{"formula": "Ag3Al5", "sg": "P1, No. 1", "case": "point defect V_Al⁰ (site 3 of 5), 32-atom cell, Ag-rich", "xc": "PET-OMat-S (machine-learned potential)", "formation energy E_f [eV]": 0.5}
{"formula": "Ti3MnFe2", "sg": "P4/mmm, No. 123", "case": "point defect Mn_Fe⁰, 24-atom cell, from the pure elements", "xc": "r2SCAN", "remark": "doubtful", "formation energy E_f [eV]": 0.2}
{"formula": "MnCo2Ga3", "sg": "P4/mmm, No. 123", "case": "point defect Co_Mn⁰, 24-atom cell, from the pure elements", "xc": "SevenNet-0 (machine-learned potential)", "remark": "doubtful: it relaxed to a cell whose proportions differ from the given one's by over 8%", "formation energy E_f [eV]": -0.1}
{"formula": "cadmium diarsenide (CdAs2)", "sg": "Pna2_1, No. 33", "case": "point defect V_As⁰ (site 1 of 2), 24-atom cell, Cd-rich", "xc": "PBEsol", "formation energy E_f [eV]": 1.6}
{"formula": "MgCd2ZnSe4", "sg": "Pm", "case": "neutral Se vacancy (next to 1 Cd, 1 Mg and 2 Zn), 32-atom cell, from the pure elements", "xc": "HSE06", "formation energy E_f [eV]": 3.6}
{"formula": "Sc3CoAl5", "sg": "Amm2, No. 38", "case": "point defect Co_i⁰, 36-atom cell, from the pure elements", "xc": "MS-B86bl", "remark": "doubtful: it includes the strain energy of another functional's geometry", "formation energy E_f [eV]": 0.7}
{"formula": "ScFe4Ga", "sg": "F-43m, No. 216", "case": "point defect V_Fe⁰, 24-atom cell, from the pure elements", "xc": "r²SCAN+rVV10", "remark": "doubtful: it includes the strain energy of another functional's geometry", "formation energy E_f [eV]": 1.4}
{"formula": "ordered ScTe0.25Se0.75", "sg": "Pmmm, No. 47", "case": "point defect O_i⁰, 32-atom cell, from the pure elements", "xc": "HSE06", "remark": "doubtful: it includes the strain energy of another functional's geometry", "formation energy E_f [eV]": -4.5}
{"formula": "ordered AlP0.625Sb0.375", "sg": "Amm2, No. 38", "case": "point defect V_P⁰ (site 1 of 4), 32-atom cell, from the pure elements", "xc": "PBEsol", "remark": "doubtful", "formation energy E_f [eV]": 3.9}
{"formula": "ordered In0.375Ga0.25Al0.375As", "sg": "Cm, No. 8", "case": "point defect Ga_In⁰ (site 3 of 3), 48-atom cell, from the pure elements", "xc": "SCAN+rVV10", "remark": "doubtful: it includes the strain energy of another functional's geometry", "formation energy E_f [eV]": -0.2}
{"formula": "Y5Ir2Sb", "sg": "Fmmm, No. 69", "case": "point defect V_Y⁰ (3-fold site), 32-atom cell, from the pure elements", "xc": "BEEF-vdW", "remark": "doubtful: it includes the strain energy of another functional's geometry", "formation energy E_f [eV]": 2.5}
{"formula": "Ca8As5Se", "sg": "I-4, No. 82", "case": "point defect As_i⁰, 28-atom cell, from the pure elements", "xc": "PBEsol", "formation energy E_f [eV]": 1.0}
{"formula": "Sc2RhIn8", "sg": "P4/mmm, No. 123", "case": "point defect V_In⁰ (site 1 of 3), 33-atom cell, from the pure elements", "xc": "SevenNet-l3i5 (machine-learned potential)", "formation energy E_f [eV]": 0.6}
{"formula": "ordered In0.8Al0.2P0.4Sb0.6", "sg": "P1, No. 1", "case": "point defect V_Sb⁰ (site 3 of 3), 30-atom cell, from the pure elements", "xc": "r²SCAN+SOC", "remark": "doubtful: it includes the strain energy of another functional's geometry", "formation energy E_f [eV]": 2.5}
{"formula": "ZnSn2", "sg": "Fm-3m, No. 225", "case": "point defect V_Sn⁰, 24-atom cell, Sn-rich", "xc": "r²SCAN+SOC", "remark": "doubtful", "formation energy E_f [eV]": 0.5}
{"formula": "Pt2CuIn", "sg": "I4/mmm, No. 139", "case": "point defect V_Cu⁰, 32-atom cell, from the pure elements", "xc": "PBEsol", "formation energy E_f [eV]": 0.8}
{"formula": "ordered Ga0.75Al0.25Se", "sg": "P6_3mc, No. 186", "case": "point defect V_Ga⁰ (site 2 of 3), 48-atom cell, from the pure elements", "xc": "mBEEF", "remark": "doubtful: it includes the strain energy of another functional's geometry", "formation energy E_f [eV]": 2.8}
{"formula": "ScPt2Sn", "sg": "P6_3/mmc, No. 194", "case": "point defect Sc_i⁰, 32-atom cell, from the pure elements", "xc": "HSE06", "remark": "doubtful: it includes the strain energy of another functional's geometry", "formation energy E_f [eV]": -0.3}
{"formula": "Al6PAs5", "sg": "C222, No. 21", "case": "point defect P_Al⁰ (next to 3 As and 1 P), 48-atom cell, from the pure elements", "xc": "LDA", "remark": "doubtful: it includes the strain energy of another functional's geometry", "formation energy E_f [eV]": 2.7}
{"formula": "Sc2PtPd", "sg": "Fm-3m, No. 225", "case": "point defect Pd_Sc⁰, 32-atom cell, from the pure elements", "xc": "r2SCAN", "formation energy E_f [eV]": 0.7}
{"formula": "Ba2Cu2CoO2S2", "sg": "I4/mmm, No. 139", "case": "point defect V_Cu⁰, 36-atom cell, from the pure elements", "xc": "PBEsol", "formation energy E_f [eV]": 0.4}
{"formula": "Sn4Ge5Si7", "sg": "P3m1", "case": "neutral Ge vacancy (site 5 of 5), 48-atom cell, from the pure elements", "xc": "r2SCAN", "remark": "doubtful", "formation energy E_f [eV]": 1.2}
{"formula": "ordered Mg0.375Cd0.375Zn0.25S", "sg": "P-4, No. 81", "case": "point defect V_Zn⁰ (site 2 of 2), 32-atom cell, from the pure elements", "xc": "MACE-MPA-0 (machine-learned potential)", "formation energy E_f [eV]": 3.5}
{"formula": "HfCu4Zn", "sg": "F-43m, No. 216", "case": "point defect Hf_Cu⁰, 24-atom cell, from the pure elements", "xc": "HSE06", "remark": "doubtful: it includes the strain energy of another functional's geometry", "formation energy E_f [eV]": 3.0}